Computed values

Within ωB97M-V/SMD//B3LYP-D4 with no outer waters, [SiO2(C2H5O2)(OH)]²⁻ dissolved in water (tetrahedral, singlet, ligand bound by 1 alcohol O, protonated at alcohol O; ligand, in any protonation state: ethylene glycol) is found to have a Wiberg bond order from Si to the ligand's alcohol O of 0.59, a lowest Wiberg bond order from Si to oxo of 0.91, a highest Wiberg bond order from Si to oxo of 1.03 and a Wiberg bond order from Si to hydroxide of 0.62.
an isolated pair of neutral Ba and W atoms (lowest electronic state found, head-on collision, by centre-of-mass energy) was studied in scalar-relativistic ωB97M-V (remark: not checked against measurements), where its distance of closest approach (at 300 eV) equals 1.013 Å, its distance of closest approach (at 1000 eV) equals 0.758 Å and its distance of closest approach (at 3000 eV) equals 0.559 Å.